First-principles data

With r2SCAN, we obtain for C15 Be₂Cu (at 9 GPa) an electronic density of states near the Fermi level (within about 0.2 eV) of 0.143 states/eV per atom.

When unstrained CdO (halite structure, Fm-3m) is measured, the density is 8.24 g/cm³ (calculated from X-ray cell). Calculations on CdO [Fm-3m] (+1.6% uniaxial strain along [110]) with PBE yield a density of 7.756 g/cc, a nearest-neighbor distance averaged over all atoms of 2.377 Å, a minimum first-shell coordination distance d_min of O of 2.377 Å, a maximum first-shell O–neighbour separation r_max of 2.405 Å and a mean ε_trans of -0.536 %.

Calculations on TlPbI₃ (thallium lead triiodide) [Pm3̄m] (on the lattice of CsPbI3) with PET-MAD-S 1.6 (machine-learned potential) yield a compression modulus of 14 GPa.

Calculations on NiCuAl2 [P-6m2] with EAM (force field) (remark: doubtful: it relaxed to a cell whose proportions differ from the given one's by over 8%) yield a cell volume per atom of 14.1 Å³/atom.

Calculations on the lanthanum scandium aluminum nitride LaSc₆AlN₈ [Pmm2] with PBE yield a ΔEf of -1.60 eV per atom.

With r2SCAN, we obtain for double perovskite LiO₆ReSr₂ [Fm3̄m] (+2% uniaxial strain along [111]) a me* of 0.98 m0.

With LDA, we obtain for As₃Ga₆N₂Sb [P3m1] a cell volume per atom of 19.0 Å³/atom.

Calculations on Re3Mn3In2C2 [P4mm] (+1% biaxial strain in the (110) plane) with PBEsol (remark: not the ground state) yield a magnetic moment per atom of 0.70 μB per atom.

Experiment gives Se (P3121) a Debye temperature of 151.7 K (0 to 4.5 K, calorimetric). Experiment gives Se (amorphous) a longitudinal speed of sound of 1.83 km/s and a transverse speed of sound of 0.96 km/s (290 K). With PET-OMat-S (machine-learned potential), we obtain for simple cubic Se [Pm-3m] a polycrystalline P-wave velocity of 3.277 km s⁻¹, a polycrystalline transverse sound velocity of 0.847 km s⁻¹ and an elastic-constant Debye temperature TD of 101.5 K.

With LDA, we obtain for Ti5CN4 [I4/m] (on the lattice of Hf5CN4) a calculated Eg of 0.00 eV.

With HSEsol, we obtain for an atomically thin sheet of SSeSn (remark: doubtful) a CBM depth below vacuum of 5.33 eV.

With r2SCAN, we obtain for t-tellurium (-1% biaxial strain in the (0001) plane) a lowest optical-branch frequency at the BZ center (negative for an imaginary mode) of 82.85 cm^-1.

With HSE06@PBE, we obtain for GeSi2N4 [Pm] a calculated Eg of 5.02 eV.

Calculations on RuNi3N [C2/m] with PET-OMat-S (machine-learned potential) yield a cell volume per atom of 10.8 Å³/atom.

With PBE, we obtain for GeSiV [F222] (+1.6% biaxial strain in the (010) plane) a unit cell dimension a of 4.760 Å, a cell length b of 8.198 Å, a c lattice constant of 8.682 Å, a density of 5.947 g/cc, a nearest-neighbor distance averaged over all atoms of 2.562 Å and a minimum first-shell coordination distance d_min of Ge of 2.555 Å.

Calculations on bayerite (AlH₃O₃) (-3% biaxial strain in the (100) plane, other dimensions held) with PBE0@PBE yield a calculated minimum vertical band gap of 8.539 eV.